Computed values

## amorphous InGaZnO4 of low density (5.53 g/cm³), Zn atom (bonded to 4 O; 3.71 Å from the defect) at interstitial H (charge -1; as a hydroxyl; nearest metals Zn at 2.5 Å, Zn at 2.5 Å, Zn at 2.7 Å, Zn at 3.2 Å and Zn at 3.6 Å)
r2SCAN meta-GGA results
remark: such values missed their lab check; a learned potential made the glass; it may ionize in a larger cell; metals trap two of the electrons, and in HSE06 such forms are almost never as stable as charge +1; includes a lasting rearrangement of the glass
electric quadrupole interaction constant C_Q(⁶⁷Zn): 27.2 MHz
η_Q: 0.68

## a-In-Zn-O (cation ratio In:Zn = 1:3), Zn atom (bonded to 3 O; to 4 O without the defect; 1.48 Å from the defect) at an O vacancy holding one H (charge -1; as H on metal; the missing O was bonded to 1 In and 3 Zn; nearest metals Zn at 1.5 Å, Zn at 1.7 Å, Zn at 1.8 Å, Zn at 2.6 Å and Zn at 2.9 Å)
HSE06 on r2SCAN geometries results
remark: such values missed their lab check; a learned potential made the glass; metals trap two of the electrons, and in HSE06 such forms are almost never as stable as charge +1
electric quadrupole interaction constant C_Q(⁶⁷Zn): 14.8 MHz